Crystal  Symmetry  System  Method  Remark  Result
orthorhombic ZnSiO3  Ibam  Ga_Si, 1 in 8  DFT-r2SCAN  -  net spin magnetization integrated over the cell 1 μ_B; largest single-site spin moment (m_max) 0.374 μ_B
(110)-oriented cubic Ba2CaSeO6 surface  Fm-3m  5.8 Å film  SevenNet-l3i5 (machine-learned potential)  -  surface formation energy 1.03 J/m2
(10-10)-oriented hexagonal La6ZnBi2 surface  P-62m  22.4 Å film  HISS  doubtful: it includes the strain energy of another functional's geometry  surface formation energy 0.72 J/m2
(110)-oriented cubic Ti2WAl surface  Fm-3m  11.1 Å film  DFT-HSE06  doubtful: it includes the strain energy of another functional's geometry  surface formation energy 2.45 J/m2
(100)-oriented orthorhombic ScTaCo2Bi2 surface  Pmn21  6.4 Å film  DFT (LDA)  doubtful: it includes the strain energy of another functional's geometry  surface formation energy 1.77 J/m2
Fe3Co3Ni  I4mm  (110) surface, 6.9 Å film  DFT-r2SCAN  -  surface formation energy 2.50 J/m2
Ni2Sn2Sb  P-1  -  DFT-PBEsol  -  cell parameter a 3.980 Å; length of lattice vector b 5.139 Å; c 9.090 Å
monoclinic Zr4N3  C2/m  H_i (q = 0), 42-atom cell, Zr-rich  r2SCAN+SOC  doubtful: it includes the strain energy of another functional's geometry  E_f -0.55 eV
Hf6MnSn2  P-62m  Ga substituting for Sn, 1 in 6  DFT-PBEsol  -  mean density of states in a window of roughly ±0.4 eV centred on E_F 0.879 states/eV per atom
orthorhombic Ca2In3  Fdd2  Mg_In (site 1 of 2), 1 in 18  DFT-PBEsol  -  substitution energy E_sub 0.60 eV
rhombohedral LiFeC2O6  R-3  P_O, 1 in 24  DFT-r2SCAN  not the ground state  cell parameter a 4.714 Å; c 15.22 Å; average distance from the dopant site to its nearest neighbor 1.739 Å; change in cell volume per atom 5.759 %
IrAsTe  Pmn21  (100) surface, 9.8 Å film  DFT-r2SCAN  -  average nearest-neighbor distance ⟨d_NN⟩ 2.461 Å; height difference between the highest and lowest nuclei in the film 8.314 Å; separation of the closest pair of atoms 2.352 Å